DFT results

Q: What does BLYP+D3 give for wurtzite gallium(III) phosphide (P6₃mc, #186) (-2.4% uniaxial strain along [0001])?
A: The strain-induced change in total energy is 7.026 meV atom⁻¹ and the uniaxial stress (tension positive) is -4.344 GPa.